Calculated properties

Compound  System  Theory  Quadrupole coupling constant of ⁶⁷Zn [MHz]  ∫(ρ↑ − ρ↓) dV over the atom's Voronoi cell [electrons]
ZnO  Zn-site Ag adjacent to O-site S (AgZn–SO), charge 0, spin 1/2, about C3v symmetry, nucleus: Zn with 3 O at 1.95 to 1.96 Å and 1 S at 2.27 Å, 3.78 Å from the atom with the most spin, mean of 3 alike  PBEsol on HSE06 geometries  12.7  0.011